Simulation summary

crystal & space group & theory & remark & energy of mixing ΔE_mix (reference states: TaWCo6 and NbWCo6, both in space group Pmm2) [meV/atom] \\
\hline
TaNbW2Co12 & Fmm2 & DFT-HSE06 & doubtful: it includes the strain energy of another functional's geometry & -0.137 \\